Simulation summary

Crystal	Case	Functional	Mean Zr-N bond length [Å]	Mean Zr-C bond length [Å]	Shortest intermolecular H-H contact [Å]	Shortest intermolecular C-H contact [Å]	Shortest intermolecular C-C contact [Å]
solid Zr(C5Me5)(C7H15N2)(Me)2 (C7H15N2 has SMILES CCN=C[N-]C(C)(C)C)	ordered model of a disordered molecular solid, P21/c symmetry, primitive-cell Z = 4	rev-vdW-DF2	2.301	2.459	2.08	2.90	3.53